r2SCAN meta-GGA gives triclinic Zr₁₀MoW (space group P1̄) a lattice constant a of 5.815 Å, a lattice constant b of 6.846 Å, a lattice constant c of 7.716 Å, a density of 7.546 g/cm³ and a mean distance to the nearest neighbour of 2.880 Å.